Simulation summary

Task: estimate the CHGNet 0.3.0 (machine-learned potential) result for tetragonal zinc(II) oxide in #108 (ε$_{biax}$ = -4.5% in the (110) plane).
Answer: ΔE vs. the undeformed cell 31.01 meV per atom and direction-averaged in-plane stress σ$_{ip}$ (positive for tension) -7.961 GPa

Task: estimate the r²SCAN result for zinc-blende CdTe in F-43m (+1.5% shear strain between [001] and [110]).
Answer: ΔE vs. the undeformed cell 0.491 meV per atom and tangential stress 0.298 GPa

Q: What does sX-LDA give for PbCdSn2Se4 in Pmmm (+2.25% shear strain between [100] and [010])?
A: The ΔE vs. the undeformed cell is 0.696 meV per atom and the tangential stress is 0.411 GPa.

Task: estimate the AM05 result for tetragonal ordered Sc$_{0.5}$Al$_{0.5}$N in #115 (ε$_{biax}$ = -1% in the (110) plane).
Answer: ΔE vs. the undeformed cell 1.342 meV per atom and direction-averaged in-plane stress σ$_{ip}$ (positive for tension) -1.667 GPa